formula, symmetry, theory, E_f [eV per atom]
Sr3As14, "P21/c, no. 14", r2SCAN+rVV10, -0.50
PdGeS3, "Cmmm, no. 65", DFT (r2SCAN), -0.40